First-principles data

compound	space group	case	theory	remark	result
(CH3)3CNH2* → (CH3)3CNH* + H* on Mo(110) precovered with 1.8 CH2CHCHCH2/nm²	-	supercell area of 1.12 nm²	harmonic transition-state theory on RPBE//rev-vdW-DF2	the layer has a lower arrangement that the search missed; any barrier to entering the layer is left out; may be too fast, as any rise to the separated fragments isn't counted	log10 of the unblocked reaction probability per gas-surface encounter at 300 °C (no blocking by the layer) -10.7
wurtzite InN	P63mc	interstitial Au, with the pure elements as reservoirs	HSE06 hybrid DFT	an unsure finite-size correction; a lower state may be missing; not checked against measurements	ΔHf (EF = E_VBM + Eg/2) 3.04 eV; equilibrium charge state for a mid-gap Fermi level 1 e; E_f(q = +1, EF = E_VBM) 2.70 eV
bare Pt(111) slab	-	F atom (in F5Mo; bonded to Mo; one of 5 alike) of the adsorbed product of the step MoF6 → MoF5* + F*, θ = 0.94 nm⁻²	PBEsol ΔSCF on r²SCAN+rVV10 geometries	not checked against measurements; the program warned about the relaxation's electronic state; the product may have lower forms; a charge-transfer final state, so the main line may lie higher	ΔBE(F 1s) vs. F bonded to Mo in MoF6(g) (adsorbate-free surface work function Φ added) -3.94 eV
(101) surface of α-cristobalite SiO2 with 4.9 Q³ silanols/nm²	-	band of the Mo-C stretch of CH3 bonded to Mo (one mode per cell) at the reacting site after the step O-MoCl4* + AlMe3 → O-MoMeCl3* + AlMe2Cl (earlier: MoCl5 binds at O-H and loses Cl as HCl), 1.6 nm² surface cell	rev-vdW-DF2	the product may have lower forms	average length of the stretching bonds 2.104 Å
hydroxylated monoclinic HfO2(-111), with 2.3 terminal OH and 2.3 bridging OH per nm²	-	surface Hf atom (bonded to 6 O, and to S of the adsorbate; 1.6 Å below the adsorbate-free surface's top heavy atom) beside intact adsorbed COS, coverage 0.76 per nm²	HSE06 ΔSCF on r²SCAN+rVV10 geometries	its lab check passed, but had no case like this; at best metastable, as a reacted form is lower; less sure for a transition metal in a compound	XPS chemical shift of Hf 4f7/2 from the substrate component 0.18 eV
B1 magnesium monoxide	-	nitrogen-vacancy pair (NO–VMg), charge -1, spin 1, about C2v symmetry, nucleus: Mg with 5 O at 2.01 to 2.09 Å and 1 N at 2.24 Å, 2.24 Å from the atom with the most spin	HSE06 hybrid DFT	the isotropic part lacks core polarization	principal value of A(²⁵Mg) with the lowest magnitude 0.45 MHz; ²⁵Mg principal hyperfine coupling constant of intermediate magnitude 0.47 MHz; ²⁵Mg principal hyperfine coupling constant of largest magnitude -2.29 MHz
reaction HCOOH* + F* → HCOO* + HF* on Rh(111) precovered with 9.9 F per nm²	-	supercell area of 1.01 nm²	r²SCAN+rVV10//rev-vdW-DF2	the same calculation in rev-vdW-DF2 missed its lab check on clean surfaces' barriers; an adsorbed state may be short-lived; only an estimate, as no saddle converged; the slab's lower magnetic state isn't used	reverse reaction barrier with respect to separately adsorbed products 1.31 eV
HfN (hafnium(III) nitride)	Fm-3m, #225	vacancy-mediated migration of yttrium, substitutional on the Hf site, paired with a Hf vacancy, chemical potentials limited by the elemental phases or spontaneous vacancy formation, competing compounds neglected	r2SCAN meta-GGA	this method missed its lab check; diffusion in real samples may be far faster	Hf-rich activation energy for diffusion via equilibrium vacancies 5.53 eV; N-rich activation energy for diffusion via equilibrium vacancies 4.64 eV